DFT results

## α-aluminum(III) oxide, C-Zn pair (CAl–ZnAl), charge +3, spin 3/2, about C3 symmetry, nucleus: Al with 6 O at 1.84 to 2.00 Å, 1.86 Å from the atom with the most spin, mean of 3 alike
HSE results
remark: a state with opposed spins is lower; the ground state is unsure; the isotropic part lacks core polarization
²⁷Al Fermi contact coupling A$_{iso}$: -6.59 MHz
²⁷Al dipolar hyperfine coupling b (A$_{∥}$ = a$_{iso}$ + 2b): 0.43 MHz

## aluminium nitride (AlN), Zn-Zr pair (ZnAl–ZrAl), charge -1, spin 1/2, about Cs symmetry, nucleus: Al with 4 N at 1.84 to 1.90 Å, 3.26 Å from the atom with the most spin, mean of 2 alike
DD-PBE0 on HSE06 geometries results
remark: the isotropic part lacks core polarization
²⁷Al Fermi contact coupling A$_{iso}$: 14.1 MHz
²⁷Al dipolar hyperfine coupling b (A$_{∥}$ = a$_{iso}$ + 2b): 1.17 MHz